adsorbate-free monoclinic HfO<sub>2</sub>(-111), one impact of a neutral 35 eV Ar atom, incident along the normal, aimed at a point 0.1 Å from the highest Hf atom, on a line that passes 1.69 Å from O at the top and 0.10 Å from Hf 0.9 Å below the top, slab at 0 K, at the moment of the greatest force on the projectile
functional: r2SCAN
remark: not checked against measurements; one trajectory, not a mean
PE vs. resting slab + distant projectile: 28.75 eV

clean (100) surface of tungsten, one impact of a neutral 15 eV He atom, incident along the normal, on a line that passes 1.86 Å from W at the top and 1.99 Å from W at the top, slab at 0 K, at the moment of the greatest force on the projectile
functional: RPBE on r²SCAN geometries
remark: not checked against measurements; one trajectory, not a mean
PE vs. resting slab + distant projectile: 14.50 eV

(0001) surface of graphite, one impact of a neutral 56 eV Ar atom, incident along the normal, aimed at a point 0.1 Å from the highest C atom, on a line that passes 0.10 Å from C at the top and 1.36 Å from C at the top, slab at 0 K, at the moment of the greatest force on the projectile
functional: r²SCAN+rVV10 on r²SCAN geometries
remark: not checked against measurements; one trajectory, not a mean
PE vs. resting slab + distant projectile: 23.89 eV

clean (111) surface of platinum, one impact of a neutral 4 eV Xe atom, projectile launched 45° from the normal, aimed to miss one top-layer platinum atom by 1.59 Å and another by 1.69 Å, 0 K substrate, taken when the projectile feels the strongest force
functional: r²SCAN+rVV10 on r²SCAN geometries
remark: not checked against measurements; one trajectory, not a mean
PE vs. resting slab + distant projectile: 1.23 eV

F- and NH-containing amorphous Si<sub>3</sub>N<sub>4</sub> after atomic rearrangement, one impact of a neutral 50 eV Ar atom, incident along the normal, on a line that passes 1.77 Å from H 0.7 Å above the top and 1.30 Å from N at the top, slab at 0 K, at the moment of the greatest force on the projectile
functional: r2SCAN
remark: not checked against measurements; one trajectory, not a mean; a learned potential made the glass
PE vs. resting slab + distant projectile: 21.93 eV

clean Si(100)-p(2×2) with buckled dimers, one impact of a neutral 15 eV Ar atom, normally incident on a substrate at 0 K, aimed 0.1 Å off the outermost silicon atom, along a line 0.10 Å from top-layer silicon and 1.82 Å from silicon 1.4 Å beneath the top, when the projectile experiences its largest force
functional: r²SCAN+rVV10 on r²SCAN geometries
remark: not checked against measurements; one trajectory, not a mean
PE vs. resting slab + distant projectile: 5.64 eV

dimerized Si<sub>0.5</sub>Ge<sub>0.5</sub>(100) (2×1) with one Cl adsorbed on every dimer atom, one impact of a neutral 25 eV Ar atom, incident along the normal, aimed at a point 0.1 Å from the middle of the widest gap between the top atoms, on a line that passes 1.85 Å from Ge 1.2 Å below the top and 0.23 Å from Ge 2.5 Å below the top, slab at 0 K, at the moment of the greatest force on the projectile
functional: RPBE on r²SCAN geometries
remark: not checked against measurements; one trajectory, not a mean
PE vs. resting slab + distant projectile: 18.33 eV

clean (111) surface of copper, one impact of a neutral 25 eV Ar atom, incident along the normal, on a line that passes 1.39 Å from Cu at the top and 1.43 Å from Cu at the top, slab at 0 K, at the moment of the greatest force on the projectile
functional: r2SCAN
remark: not checked against measurements; one trajectory, not a mean
PE vs. resting slab + distant projectile: 13.23 eV

monolayer MoS<sub>2</sub>, one impact of a neutral 15 eV Ar atom, incident along the normal, aimed at a point 0.1 Å from the highest Mo atom, on a line that passes 1.77 Å from S at the top and 1.80 Å from S at the top, slab at 0 K, at the moment of the greatest force on the projectile
functional: RPBE on r²SCAN geometries
remark: not checked against measurements; one trajectory, not a mean
PE vs. resting slab + distant projectile: 9.36 eV

clean (110) surface of molybdenum, one impact of a neutral 5 eV H atom, normally incident on a substrate at 0 K, aimed 0.1 Å off the outermost molybdenum atom, along a line 0.10 Å from top-layer molybdenum and 1.47 Å from molybdenum 2.1 Å beneath the top, when the projectile experiences its largest force
functional: RPBE on r²SCAN geometries
remark: not checked against measurements; one trajectory, not a mean; leaves out the loss to the electrons, which may be larger
PE vs. resting slab + distant projectile: 5.16 eV

clean (0001) surface of ruthenium, one impact of a neutral 25 eV Ar atom, normally incident on a substrate at 0 K, aimed 0.1 Å off the outermost ruthenium atom, along a line 0.10 Å from top-layer ruthenium and 1.48 Å from ruthenium 2.0 Å beneath the top, when the projectile experiences its largest force
functional: RPBE on r²SCAN geometries
remark: not checked against measurements; one trajectory, not a mean
PE vs. resting slab + distant projectile: 19.59 eV